Simulation summary

Task: estimate the PBE0-1/3 result for KRb3SeSO6 in P3m1 (remark: doubtful: it includes the strain energy of another functional's geometry).
Answer: ΔE_mix vs. P3m1 K4SeSO6 and P3m1 Rb4SeSO6 -11.96 meV per atom